compound, space group, case, method, remark, top optical phonon [cm⁻¹]
Pb2S2SeSn2Te, Pm, -, r2SCAN+rVV10, without LO-TO splitting, 267
PdNiF6, R-3, +0.75% shear strain between [0001] and [11-20], DFT-PBEsol, without LO-TO splitting, 556
GaV5, Cmmm, -, DFT-PBEsol, without LO-TO splitting, 318
AgSrCO3F, P-6m2, -, DFT (LDA), without LO-TO splitting, 1401
AlIn2Y, P4/mmm, -, optB88-vdW, without LO-TO splitting, 203
purple plague (Al2Au), -, (111) in-plane biaxial strain of -0.5%, hybrid DFT (HSE06), without LO-TO splitting, 262
Co2Sn3Pb, Fmm2, at 2 GPa, PET-OMat-S (machine-learned potential), without LO-TO splitting, 210
CdMg2O4Zn, I-42m, (001) in-plane biaxial strain of +0.8%, DFT (r2SCAN), without LO-TO splitting, 527
NbIrAl2, P4/mmm, -, DFT-PBEsol, without LO-TO splitting, 406
GaTa3, Pm-3n, -, MACE-MPA-0 (machine-learned potential), without LO-TO splitting, 90
CaCo2Si2, I4/mmm, -, PET-OMat-S (machine-learned potential), without LO-TO splitting, 382
Heusler TiNi2Ga, Fm-3m, -, DFT-PBEsol, without LO-TO splitting, 255
Mg4ScAg, P4/mmm, -, hybrid DFT (HSE06), without LO-TO splitting, 249
Au2SSnTe3Zn, Cm, -, DFT (r2SCAN), without LO-TO splitting, 265
Ir5Ta3, Amm2, -, DFT (r2SCAN), without LO-TO splitting, 212
As2BrCClSr2, Cm, uniaxial strain ε = -1.5% along [010], SevenNet-0+D3(BJ) (machine-learned potential), doubtful: it relaxed to a cell whose proportions differ from the given one's by over 8%; without LO-TO splitting, 1058